Calculated properties

compound, case, method, remark, result
cyclo[C(CH2O)CHCHCHCH]_ads → cyclo[C(CH2)CHCHCHCH]_ads + O_ads at the platinum (111) surface, -, optB88-vdW//rev-vdW-DF2, not checked against measurements, reaction energy (each species adsorbed separately) -0.42 eV
reaction Ni(CH2CHCH2)(Cp)* + H* → Ni(Cp)* + CH3CHCH2* on Ni/Si-terminated NiSi(010) (axes b < a < c), -, rev-vdW-DF2, this method puts whole depositions too far uphill, reaction energy (each species adsorbed separately) -1.77 eV
bare (001)-oriented monoclinic ZrO2 surface, "etch step *ZrF2 + *O + HF(g) → *ZrF2-F + *O-H (HF splitting its H-F bond; once the site has reacted with 2 HF), 1.07 nm² cell", r²SCAN+rVV10, "not checked against measurements; other bonds change too; the surface is metastable, as it has a lower form", "reaction energy (from the separated reactants to the product, at the best site found) -1.66 eV"
"CH3CH2OH* → CH3CH2O* + H* on Mo(110), 1.1 C6H5CH3 per nm² precoverage", 1.75 nm² cell, optB88-vdW//rev-vdW-DF2, not checked against measurements, reaction energy (each species adsorbed separately) -1.64 eV
amorphous Si3N4 with NH2 and NH surface densities of 4.3 and 4.3 nm⁻², "etch step (*N)2(*NH)SiF + HCl(g) → (*N)(*NH)SiClF + *NH (HCl breaking the Si-N back bond (to *N)), at the Si that starts bonded to F at 1.61, N at 1.70, N at 1.78 and N at 1.82 Å, whose 1.78 Å bond breaks, 1.16 nm² cell", HSE06-D3(BJ)//r²SCAN+rVV10, "not checked against measurements; its edge-sharing tetrahedra may be unusually reactive; one patch of a glass that a learned potential made; one site of one small amorphous model; the surface is metastable, as it has a lower form", reaction energy (from the separated reactants to the product) -0.97 eV
dissociation of adsorbed Zn(C2H5)(dmap) into adsorbed Zn(C2H5) and adsorbed dmap on Ni(111), dmap: 1-dimethylamino-2-propoxide, RPBE//rev-vdW-DF2, this method puts whole depositions too far uphill, reaction energy (each species adsorbed separately) -0.37 eV
SiCl2OCH(CH3)2* → SiClOCH(CH3)2* + Cl* on Si/Ti-terminated Ti5Si3(0001), -, RPBE//rev-vdW-DF2, not checked against measurements; the program warned about an electronic state, reaction energy (each species adsorbed separately) -1.16 eV
surface step H2* + F* → HF* + H* over Si-terminated Mo5Si3(110), -, RPBE//rev-vdW-DF2, not checked against measurements, reaction energy (each species adsorbed separately) 0.44 eV
reaction Zr(cyclo[CCHCHCHCH])Cl3* → ZrCl3* + cyclo[CCHCHCHCH]* on Al-terminated D023-ZrAl3(110), -, rev-vdW-DF2, this method puts whole depositions too far uphill, reaction energy (each species adsorbed separately) 1.02 eV
CH3CCH* → CH3CC* + H* on W(110), -, rev-vdW-DF2, not checked against measurements, reaction energy (each species adsorbed separately) -0.02 eV
a-Ta3N5, "reaction Ta-N + NH3 → Ta-NH2 + H-N of one molecule with one Ta-N bond, at one 2.04 Å bond picked as typical, with the attacked Ta bonded to 6 N, and the leaving N to 4 Ta at angles of 99°, 112° and 127° to the bond", rev-vdW-DF2 on r²SCAN+rVV10 geometries, the same calculation in r2SCAN+rVV10 missed its lab check on reaction energies; a learned potential made the glass; other bonds change too; the search is unsure in glasses with a metal; the attacked bond doesn't fully break, "reaction energy (from the free gas and the empty glass, negative if favourable) 0.98 eV"
reaction SiN(CH3)2* → N(CH3)2* + Si* on Sc/Si-terminated ScSi(010) (axes c < a < b), -, RPBE//rev-vdW-DF2, not checked against measurements, reaction energy (each species adsorbed separately) -0.63 eV
reaction HCOOH* → HCO* + OH* on Ru(0001) precovered with 3.1 Me-amd per nm², "1.59 nm² cell, Me-amd: N,N'-dimethylacetamidinate", r²SCAN+rVV10//rev-vdW-DF2, not checked against measurements; an adsorbed state may be short-lived, reaction energy (each species adsorbed separately) -0.91 eV
surface reaction Ir(C2H4)(ads) → Ir(ads) + C2H4(ads) on Ir(111) (N precoverage 5.8 nm⁻²), 1.03 nm² cell, r²SCAN+rVV10//rev-vdW-DF2, this method puts whole depositions too far uphill, reaction energy (each species adsorbed separately) 0.55 eV
"Ge(100)-(2×1), with one H on each dimer atom", "etch step Br(g) → Br (on its neighbour Ge), with none of the surface's bonds parted (the first reaction of Br• near the Ge-Ge back bond of (*Ge)GeBr3; once the site has reacted with 2 HBr), 1.28 nm² cell", r²SCAN+rVV10, not checked against measurements; its electronic state is in doubt; without the halogen atom's spin-orbit coupling, reaction energy (from the separated reactants to the product) -0.89 eV
the reaction SiH2Cl2* → SiH2Cl* + Cl* on Co/Si-terminated CoSi(100) precovered with 2.6 acac per nm², "1.56 nm² cell, acac: acetylacetonate", r²SCAN+rVV10//rev-vdW-DF2, not checked against measurements; it may split as it lands; the slab's lower magnetic state isn't used, reaction energy (each species adsorbed separately) -0.66 eV